First-principles data

Crystal  System  Theory  Remark  Charge state with the lowest formation energy at every Fermi level in the In0.5Ga0.5As gap [e]
V_As near the In0.5Ga0.5As/InP(001) interface, with the In0.5Ga0.5As pseudomorphic  3.7 Å into In0.5Ga0.5As from interface no. 1, site having 2 Ga and 2 In atoms as bonding partners  HSE  one site in one model; shallow levels aren't counted  1